DFT results

When gaseous Se(NEtMe)(OH) (name: (ethylmethylamido)(hydroxo)selenium) is calculated with B2GP-PLYP-D3(BJ)//ωB97X-D3(BJ) (remark: not checked against measurements), the vertical IE is 8.51 eV, the EA_adiab is 0.29 eV and the anion VDE is 1.83 eV.
When a free-standing wurtzite (P6_3mc) GaN(10-10) slab with 6 cation layers (2×1 cell, with 2 HF taken up on each face per 33 Å² cell) is calculated with one-shot HSE06 on r²SCAN+rVV10 orbitals and geometries (remark: not checked against measurements), the surface energy per unit area (mean of both faces, relative to the crystal and free HF at 0 K) is -0.74 J m-2, the total energy referenced to the bulk P63mc wurtzite crystal and isolated HF molecules (T = 0 K) is -127.1 meV per cation and the ΔE_ads per HF vs. the bare slab (exothermic if negative) is -2.610 eV.
When GaN:Sc (layered hexagonal, planarity enforced, 50% of cation sites, adjacent (0001) planes filled sequentially) (stress-free, Ga24Sc24N48 cell) is calculated with GGA-PBEsol, the unit-cell dimension a is 3.575 Å and the c-axis length is 4.353 Å.
When the gas-phase dissociative ionization e⁻ + NbCl4(NHMe) → NbCl4⁺ + NHMe + 2 e⁻ is calculated with ωB97M-V//ωB97X-D3(BJ) (remark: not checked against measurements), the 0 K thermochemical limit for the reaction is 10.43 eV.
When an O atom (of a hydroxyl; neighbours Ga at 2.00 Å (which has 6 O), Ga at 2.00 Å (5 O), Ga at 2.32 Å (5 O); H at 1.006 Å; 1.01 Å from the defect) at interstitial H (charge +1; as a hydroxyl; nearest metals Ga at 2.4 Å, Ga at 2.5 Å, Ga at 2.6 Å, Ga at 2.6 Å and Ga at 2.7 Å) in amorphous Ga2O3 (a-Ga2O3) (1 eV broadening, energy scale calibrated to ZnO's measured peak) is calculated with r²SCAN with a full core hole (remark: not checked against measurements; a learned potential made the glass), the O K-edge XAS peak cross-section (1st of 2 peaks) is 0.86 Mb and the oxygen K-edge photoabsorption cross section at peak 2 of 2 is 1.27 Mb.
We ran transition-state theory on optB88-vdW//r²SCAN+rVV10 on the reaction O-H* + Hf(NMe2)4 → O-Hf(NMe2)3* + HNMe2 (Hf(NMe2)4 = tetrakis(dimethylamido)hafnium) at a full inhibitor layer of (dimethylamino)trimethylsilane (bound by SiMe3(NMe2) + H* → SiC3H9* + C2H7N; 2.7 per nm²) on a-MoO3 with 4.1 OH/nm² (Mo native oxide model) (1.46 nm² cell, gas at 10 Pa) (remark: not checked against measurements; a surface atom is drawn up, over an unknown barrier; may be too low, as electrons probably enter the slab's coarsely sampled conduction band; one patch of a glass that a learned potential made; with estimated vibrations) and found that its Arrhenius desorption energy E_des of the gaseous product, T = 250 °C is 0.74 eV and its log10 of the desorption rate constant of the gaseous product in s⁻¹ at 250 °C is 11.6.
When the point defect Cr(Ga) in ZnGaInO4 (P2/m, monoclinic) (Ga and Zn ordered in rows, charge 0, spin 3/2, about Cs symmetry, nucleus: O with 1 Ga at 1.86 Å, 1 Cr at 1.94 Å and 1 Zn at 2.01 Å, 1.94 Å from the atom with the most spin, mean of 2 alike) is calculated with HSE, the isotropic hyperfine interaction with the oxygen-17 nucleus is -7.15 MHz, the uniaxial hyperfine constant b of the oxygen-17 nucleus (A∥ = a + 2b) is 2.15 MHz, the oxygen-17 quadrupole coupling constant (QCC) is 4.57 MHz, the quadrupolar asymmetry parameter ηQ is 0.42, the Voronoi spin population of the atom is 0.038 electrons and the site-projected net spin of s character (PAW sphere) is 0.002 electrons.
We ran HSE06 ΔSCF on a Zr atom (bonded to 6 O at 2.03 to 2.23 Å; 2.5 Å from the defect's centre; 1.0 Å into the orthorhombic Hf0.5Zr0.5O2 from the interface) at an O vacancy (charge 0; 0.3 Å into the orthorhombic Hf0.5Zr0.5O2 from the interface) in a stack of orthorhombic Hf0.5Zr0.5O2(100) on amorphous SiO2 (remark: atoms' shifts narrowly missed their lab check; one small model of the interface; the alloy is an ordered stand-in) and found that its core-level Zr 3d binding-energy shift (relative to the mean line inside the orthorhombic Hf0.5Zr0.5O2 without the defect) is -0.13 eV.
When α-PbO2-type TiO2 with 2 P for Ti and 2 N for O in 8 formula units (lowest arrangement found, stress-free) is calculated with r²SCAN+rVV10 (remark: this method missed its lab check; the rutile cell is partly reconstructed; the α-PbO2-type cell is probably only metastable; these methods wrongly put other TiO2 phases below rutile; the α-PbO2-type cell's phonons weren't tested), the total energy with respect to the rutile phase is 10.7 meV per formula unit.
When an As_2O≡Ga• centre near the interface of Al2O3 on cation-terminated In0.5Ga0.5As(001) (0.5 Å into the In0.5Ga0.5As from interface 2, the lower cation-terminated (001) face of In0.5Ga0.5As against Al2O3, total charge 0, reaction: among the atoms of Ga• + HF, a step that breaks In-As, In-F, Al-O and O-H and forms Ga-F, In-H and Al-F) is calculated with LC-ωPBE + transition-state theory with a kT/h prefactor (remark: one path at one site in one model; a more direct path may be much lower; the products have a lower arrangement; not checked against measurements), the base-10 logarithm of the reverse rate constant (s⁻¹) including zero-point energy at 125 °C is 8.0 and the base-10 logarithm of the reverse rate constant (s⁻¹) including zero-point energy at 400 °C is 10.2.
We ran r²SCAN on Zr on Hf's site next to a vacancy of O in monoclinic HfO2 (P21/c) (charge +2, on the O site with 3 Hf at 2.04 to 2.14 Å) (remark: such values missed their lab check) and found that its initial-state O 1s core-level shift ΔEB with respect to the perfect crystal for the atom at 4.5 Å from the defect centre is 0.60 eV and its initial-state O 1s core-level shift ΔEB with respect to the perfect crystal for the atom at 5.2 Å from the defect centre is 0.77 eV.
We ran harmonic transition-state theory on optB88-vdW//rev-vdW-DF2 on the Al(C2H5)Cl2* fragmentation step giving AlCl2* + C2H5* on a CoAl(110) slab with an Al/Co mixed termination (remark: the same calculation in rev-vdW-DF2 missed its lab check on barriers) and found that its log10 k_fwd (s⁻¹) at 200 °C is 6.5, its log10 k_fwd (s⁻¹) at 300 °C is 7.5, its log10 k_fwd (s⁻¹) at 400 °C is 8.1, its base-10 logarithm of the per-site reverse rate constant in s⁻¹ at 300 °C and unit coverages is 6.6 and its common logarithm of the reaction probability per molecule striking the surface from the gas at 300 °C is 0.0.
When the reaction SiCl2* → SiCl* + Cl* (decomposition of an adsorbed fragment; the group's Cl moves to a surface Ge atom that is bonded to its site) bridging neighbouring atoms of two dimers in one row (Ge and Ge) on Ge monolayer on Si(001)-(2×1), bare except at the reaction site (2.36 nm² cell) is calculated with r²SCAN+rVV10 (remark: not checked against measurements; the reference surface relaxed to a lower form), the reaction energy (ΔE_rxn) is 0.07 eV.
When the first-order saddle point for formation of In(CH2)(CH3)2 and HCl from In(CH3)3 and atomic Cl via gas-phase abstraction (doublet path) is calculated with ωB97X-D3(BJ), the magnitude of the imaginary wavenumber is 43 cm⁻¹, the length of the additional In-Cl bond between the two reactants is 2.99 Å, the MBO(In–Cl) for the additional bond between reactants 1 and 2 is 0.22, the Hirshfeld partial charge summed over the first reactant's atoms is 0.10 e and the net spin population (α − β) on the first reactant moiety is 0.89.
When the point defect Ir(Ni) in MnP-type NiSi is calculated with RPBE (remark: not checked against measurements), the lowest principal elastic dipole moment (positive sign: defect expands the lattice) is 4.5 eV, the second-largest principal component of the elastic dipole tensor (positive if the defect expands the lattice) is 5.2 eV and the P1 (elastic dipole principal values ordered P1 ≥ P2 ≥ P3, positive for dilatation of the crystal) is 6.5 eV.
When NO adsorbed on Mo(110), with half a layer of O in threefold hollows (2×1) (coverage 0.89 per nm², intact) is calculated with r²SCAN+rVV10 (remark: not checked against measurements; a bond of the surface opens), the binding energy to the surface (negative if bound) is -3.06 eV.
When chlorine incorporated in place of oxygen in an amorphous oxide of In, Ga and Zn in the atomic ratio 3:1:1 (mean over sites) is calculated with HSE (remark: a learned potential made the glass; not checked against measurements), the ΔE_rxn of O vacancy filling (½Cl2 reference, charge 0 → +1, EF = EC, negative when favored) is -1.91 eV and the ΔE_rxn of O vacancy filling (½Cl2 reference, charge +2 → +1, EF = EC, negative when favored) is -1.53 eV.
When TiAl2 (Cmmm, orthorhombic) (0.2 at.% excess Al, with the a axis shorter than b) is calculated with PBEsol + dilute-defect thermodynamics (remark: the same calculation in r2SCAN missed its lab check on diffusion in compounds), the c-axis effective activation energy for diffusion mediated by Al vacancies at 300 °C, E_f + Em is 3.17 eV, the apparent c-axis diffusion activation energy at 300 °C, Al antisite–vacancy complex mechanism, formation plus migration is 3.38 eV, the apparent c-axis diffusion activation energy at 300 °C, Ti antisite–vacancy complex mechanism, formation plus migration is 5.55 eV and the c-axis effective activation energy for diffusion mediated by Al interstitials at 300 °C, E_f + Em is 3.59 eV.
When oxygen vacancy near the a-SiO2/a-InGaZnO4 interface (model 2) (6.6 Å into the amorphous InGaZnO4 from interface 1, total charge 0, reaction: the O vacancy + H2 → 2 H on its cations) is calculated with r²SCAN (remark: one path at one site in one model; only H's modes are counted; not checked against measurements), the ΔE_ZPE‡ (forward, H) is -0.066 eV, the ΔZPE of the forward barrier for D is -0.047 eV, the zero-point energy correction to the reverse barrier for hydrogen is -0.040 eV, the ΔE_ZPE,rev (D) is -0.028 eV, the zero-point energy contribution to ΔE of reaction, with hydrogen is -0.027 eV and the ΔE_ZPE (reaction, D) is -0.019 eV.
We ran HSE on the point defect Pb(Zr) in monoclinic ZrO2 (P21/c, monoclinic) (in its lowest form at each charge) (remark: the supercell may bias an open shell's anisotropy; not checked against measurements) and found that its ΔE^f (q = +1, EF = Ev, hydrostatic, ΔV/V0 = -1.5%) is 91 meV, its ΔE^f (q = +1, EF = Ev, hydrostatic, ΔV/V0 = +1.5%) is -98 meV, its change in defect formation energy at -2% biaxial strain in the (001) plane for charge state +1, with the Fermi level at the VBM is 26 meV, its change in defect formation energy at +2% biaxial strain in the (001) plane for charge state +1, with the Fermi level at the VBM is -123 meV, its strain-induced shift in formation energy for charge state q = +1 with EF at the valence band maximum, uniaxial stress along [100], ε = -1% is 9 meV and its strain-induced shift in formation energy for charge state q = +1 with EF at the valence band maximum, uniaxial stress along [100], ε = +1% is -16 meV.
When the reaction O-H* + Hf(MeCp)2Me2 → O-Hf(MeCp)Me2* + MeCpH (Hf(MeCp)2Me2 = dimethylbis(methylcyclopentadienyl)hafnium) on amorphous Ta2O5 with 4.7 OH per nm² (1.27 nm² cell) is calculated with HSE06-D3(BJ)//r²SCAN+rVV10 (remark: r2SCAN+rVV10 missed its lab check on barriers; one patch of a glass that a learned potential made; the slab has a lower form), the barrier height measured from the adsorbed state is 1.49 eV and the ETS − E(separated reactants) is -0.21 eV.
We ran r²SCAN on an N vacancy near the Si3N4/polar-GaN interfaces (0.8 Å into the GaN from interface 2, the N face, (000-1), of GaN against Si3N4, total charge +2, reaction: H in the N vacancy → the vacancy + H on a nearby anion) (remark: one path at one site in one model; not checked against measurements) and found that its Ea,fwd is 1.80 eV, its reverse energy barrier is 3.43 eV and its reaction energy (negative = exothermic) is -1.64 eV.
We ran rev-vdW-DF2 on Ag_2 adsorbed on pristine β-Si3N4(0001) (lowest form found, unreacted with the surface) (remark: the same calculation in r2SCAN+rVV10 missed its lab check; the surface is metastable, as it has a lower form; the flat form isn't level) and found that its Eb/n relative to isolated adatoms (positive = attractive) is 0.24 eV, its adatom detachment energy (one atom, final state an isolated adatom) is 0.48 eV, its energy per atom relative to the bulk metal is 0.47 eV and its binding energy per atom relative to free atoms (positive = bound) is 2.30 eV.
When the gas-phase reaction In(SH)3 → In(SH)2 + SH is calculated with a collision-limit estimate on ωB97M(2)//PBE0-D3(BJ) (remark: not checked against measurements), the log10 of the upper limit to the high-pressure-limit rate constant (s⁻¹) at 200 °C is -15.5, the log10 of the upper limit to the high-pressure-limit rate constant (s⁻¹) at 300 °C is -9.6 and the log10 of the upper limit to the high-pressure-limit rate constant (s⁻¹) at 400 °C is -5.5.
We ran r²SCAN on HSE06 geometries on B on Si's site next to interstitial Cr in diamond cubic Si (Fd-3m) (charge +1, spin 2, about Cs symmetry) and found that its sum of B atomic spin populations is 0.03 electrons, its sum of Cr atomic spin populations is 3.42 electrons and its sum of Si atomic spin populations is 0.55 electrons.
We ran GGA-PBEsol on a single Mo adatom on Rh(111) (remark: the same calculation in r2SCAN+rVV10 missed its lab check on barriers) and found that its adatom migration barrier for hopping in the most favourable direction is 0.448 eV.
We ran r²SCAN on Ca-doped, O-deficient Pca2_1 ZrO2 with Ca on 3.12% of cation sites and O vacancies on 1.56% (charge-compensating) plus 3.12% (uncompensated) of the O sites (stress-free, one quasi-random Zr31CaO61 cell, single domain, axis 1 the long one and 3 along the polarization as counted from fluorite) (remark: not checked against measurements) and found that its piezoelectric strain constant d33 is -2.9 pm/V, its piezoelectric strain constant d31 is -1.7 pm/V, its piezoelectric strain constant d32 is -3.0 pm/V, its piezoelectric strain constant d15 is -2.4 pm/V, its piezoelectric strain constant d24 is 8.9 pm/V and its film piezoelectric modulus d33,f under substrate clamping, along c is -4.39 pm/V.
When one Kr atom in hydrogenated a-SiCN containing 39 atom % H (Si36N22C28H54 supercell) (at one cell's lowest site, centred 2.17 Å from the nearest atom of the undisturbed glass, closest contact Kr to H 2.80 Å) is calculated with rev-vdW-DF2 on r²SCAN+rVV10 geometries (remark: not checked against measurements; the glass is a bond-switching model), the solution energy (relative to the free gas, negative if bound) is -0.11 eV.
We ran transition-state theory on HSE06-D3(BJ)//r²SCAN+rVV10 on the reaction Ru(chd)(CO)2* + H2 → Ru(chd)(CO)(H2)* + CO (with the co-reactant's H-H bond parted) on amorphous SiO2 with 4.1 OH per nm², carrying the product of Ru(chd)(CO)3 → Ru(chd)(CO)2* + CO (1.45 nm² cell, gas at 10 Pa) (remark: not checked against measurements; a higher saddle may lie on the way; one patch of a glass that a learned potential made; the precursor's own reaction is doubtful; the slab has a lower form) and found that its log10 of the net rate per site in s⁻¹ at 150 °C, ignoring competing reactions is -13.2, its log10 of the net rate per site in s⁻¹ at 250 °C, ignoring competing reactions is -10.1, its log10 of the net rate per site in s⁻¹ at 350 °C, ignoring competing reactions is -7.9 and its log10 of the net rate per site in s⁻¹ at 450 °C, ignoring competing reactions is -6.4.
When the gas-phase electron-impact dissociative ionization SbFCl2 + e⁻ → Cl⁺ + SbFCl + 2e⁻ is calculated with r²SCAN-D4//ωB97X-D3(BJ) (remark: not checked against measurements), the 0 K thermochemical limit for the reaction is 16.55 eV.
We ran r²SCAN on an In atom (neighbours O at 1.99, 2.07, 2.13 and 2.27 Å; nearest metal Ga at 3.00 Å; 2.29 Å from the defect) at an O vacancy (charge +1; the missing O was bonded to 4 In; nearest metals In at 2.2 Å, In at 2.3 Å, In at 2.3 Å, Ga at 3.3 Å and Ga at 3.6 Å) in a-In-Ga-O (cation ratio In:Ga = 1:2) (remark: not checked against measurements; a learned potential made the glass; it may ionize in a larger cell; this method's Ga and In couplings were 30 to 70% too small in two measured radicals; the isotropic part lacks core polarization; this form is never the stable one in HSE06) and found that its A_iso(¹¹⁵In) is 1249 MHz, its A_min(¹¹⁵In) (hyperfine principal value of smallest magnitude) is 1218 MHz, its principal value of A(¹¹⁵In) with the second-largest magnitude is 1224 MHz and its ¹¹⁵In A-tensor principal value (largest by absolute value) is 1306 MHz.
We ran scalar-relativistic Hartree-Fock on a single gas-phase pair of neutral Pd and Bi atoms (lowest electronic state found, relative to the separate atoms) (remark: not checked against measurements; lacks spin-orbit coupling, which matters here) and found that its V(r = 2 Å) is 3.804 eV, its V(r = 2.2 Å) is 1.187 eV and its V(r = 2.4 Å) is 0.179 eV.